zirconium niobium nitride (Zr3NbN4) (Pm-3m)
functional: r2SCAN
K0: 276 GPa

terbium lead telluride (Tb2PbTe) (I4_1/amd)
functional: r2SCAN
K0: 59 GPa

silver magnesium tin sulfide (Ag2MgSnS4) (I-4)
functional: r²SCAN+rVV10
K0: 60 GPa

RbPt4Si4 (I4/m)
functional: r2SCAN
K0: 130 GPa